Computed values

HSE gives Na2InSbI6 in R3 a computed electronic band gap of 1.73 eV.

MACE-MPA-0 (machine-learned potential) predicts that VY₄P₂Se in P2/m, monoclinic has a lowest optical phonon frequency at Γ (imaginary shown as negative) of 54.22 cm-1.

vdW-DF gives PbSc₂ in P6₃/mmc, hexagonal a volume per atom of 24.7 Å³/atom.

r²SCAN gives Sn2Ge2S3Te in Pm a computed electronic band gap of 0.48 eV.

revTPSS predicts that Ag₂PbSe₂ in P3̄m1, trigonal (remark: doubtful: the gap is so narrow that the bands may be inverted) has an electron band mass of 0.12 m₀.

GGA-PBEsol gives Sr2Ca4TeSe5 in C2/m (remark: doubtful: it relaxed to a cell whose proportions differ from the given one's by over 8%) a formation enthalpy of -1.98 eV atom⁻¹.

HSE predicts that VPd2Zn in Cmmm has a volume per atom of 13.9 Å³/atom.

r²SCAN gives NbNiP₂ in P6₃/mmc, hexagonal (fixed NiMoP₂ cell) an electronic density of states near the Fermi level (within about 0.2 eV) of 0.375 states/eV per atom.